Computed values

Compound	Symmetry	Functional	Result
Ga6P5N	P31m	DFT-r2SCAN	Vickers hardness (empirical estimate) 9.432 GPa; longitudinal speed of sound in a polycrystal 6.427 km/s; transverse speed of sound in a polycrystal 3.769 km/s; elastic Debye temperature 470.5 K
MgZn3Cd2O6	Cm, No. 8	DFT-r2SCAN	hole mass (harmonic mean over directions) 0.655 m_e